First-principles data

Li2Mg in Cmcm, (100) surface, 12.2 Å film by DFT-PBEsol -> density of states within about 0.4 eV of the Fermi level 0.548 states/eV per atom
VSnO<sub>4</sub> in Cmmm, orthorhombic by DFT-PBEsol -> density of states within about 0.4 eV of the Fermi level 0.346 states/eV per atom, spin polarisation near the Fermi level 97.82 %, largest spin moment on one atom 1.000 μB
InLiO in P4/mmm, tetragonal, Mg on the Li site, 25% Mg-doped, at a (001) biaxial strain of -1.5% (ordered structure's axes) by optB88-vdW -> density of states within about 0.4 eV of the Fermi level 0.154 states/eV per atom
HfW<sub>2</sub>NbO<sub>8</sub> in P2/m, monoclinic by WC -> density of states within about 0.4 eV of the Fermi level 0.442 states/eV per atom